DFT results

- PaBa2RbS5 (Immm, no. 71): r2SCAN+rVV10 Rb 4p orbital occupancy per atom 6.0, Rb 4p-band center vs. VBM (occupied states) -10.58 eV, Ba 5p orbital occupancy per atom 6.0, Ba 5p-band center vs. VBM (occupied states) -12.24 eV, Pa 6d orbital occupancy per atom 2.9, Pa 5f orbital occupancy per atom 1.7
- Cr4MnZnSe8 (F-43m, no. 216): r2SCAN meta-GGA bulk modulus K 76 GPa
- Ir6Co5Cr (Immm, no. 71): r2SCAN meta-GGA Cr 3d orbital occupancy per atom 5.0, normalized first moment of the occupied Cr 3d projected density of states about EF -2.45 eV, Co 3d orbital occupancy per atom 7.6, normalized first moment of the occupied Co 3d projected density of states about EF -2.79 eV, Ir 5d orbital occupancy per atom 8.0, normalized first moment of the occupied Ir 5d projected density of states about EF -3.46 eV
- In5Zn3Sr2 (P-4m2, no. 115): r2SCAN meta-GGA avg. Bader charge (Sr) 1.38 e, avg. Bader charge (Zn) -0.37 e, avg. Bader charge (In) -0.33 e
- BaNa6I8 (Fm-3m, no. 225): r2SCAN+rVV10 energy separation between the two highest valence bands 0.00 eV
- Sc2TlI6 (C2/m, no. 12): r2SCAN+rVV10 CBM effective mass 1.20 mₑ
- ScRuSb (Pnma): r2SCAN meta-GGA Im ε_inter at ħω = 0.5 eV 13, Im ε_inter at ħω = 0.75 eV 28, Im ε_inter at ħω = 1 eV 30, Im ε_inter at ħω = 1.25 eV 29, Im ε_inter at ħω = 1.5 eV 22, Im ε_inter at ħω = 2 eV 21
- Zn4Ca8Ge5Si3O28 (P1, no. 1): r2SCAN meta-GGA r2SCAN-calculated gap in the absence of spin-orbit effects 4.10 eV